First-principles data

When the (11-20) facet of yttrium scandium indium nitride YScInN3 (No. 156) (slab thickness = 5.0 Å) is calculated with DFT-PBE, the surface energy σ is 2.11 J/m².
When the (11-20) facet of hexagonal WSi2 (No. 180) (slab thickness = 9.9 Å) is calculated with DFT (LDA) (remark: doubtful: it includes the strain energy of another functional's geometry), the surface energy σ is 2.37 J/m².
We ran DFT-PBEsol on the (010) facet of platinum germanide Pt3Ge (No. 12) (slab thickness = 11.7 Å) and found that its surface energy σ is 2.06 J/m².
When the (110) facet of β-AlLi (slab thickness = 9.0 Å) is calculated with r2SCAN+D3(BJ) (remark: doubtful: it includes the strain energy of another functional's geometry), the surface energy σ is 0.99 J/m².
In experiments on the (110) surface of ZnSe (F-43m), the surface energy is 0.6 J/m² ((110) face, fracture energy, fracture experiments). When the (110) facet of zinc-blende ZnSe (No. 216) (slab thickness = 8.0 Å) is calculated with PBEsol+D3(BJ), the surface energy σ is 0.72 J/m².
We ran DFT-PBEsol on the (001) facet of palladium antimonide PdSb2 (No. 205) (slab thickness = 6.6 Å) (remark: doubtful: it includes the strain energy of another functional's geometry) and found that its surface energy σ is 0.77 J/m².
We ran MACE-MPA-0 (machine-learned potential) on the (100) facet of orthorhombic ZnSiN2 (No. 33) (slab thickness = 7.9 Å) and found that its surface energy σ is 1.86 J/m².
We ran SevenNet-0+D3(BJ) (machine-learned potential) on the (110) surface of zinc-blende MgSe (F-43m) (10.5 Å film) and found that its surface energy σ is 0.71 J/m².